Computed values

Tetraisopropoxohafnium adsorbed on a full inhibitor layer of acetic acid (bound by AcOH + OH* → C2H3O2* + H2O; 3.4 per nm²), less one molecule per cell, on amorphous SiO$_2$ with 4.1 OH per 100 Å² of surface (A = 1.45 nm², P = 10 Pa) was studied in transition-state theory on r2SCAN+rVV10 (remark: not checked against measurements; one patch of a glass that a learned potential made; the slab has a lower form; with estimated vibrations), where its common logarithm of the fraction of sites occupied by the intact molecule at equilibrium at 250 °C, disregarding reactions equals -1.2.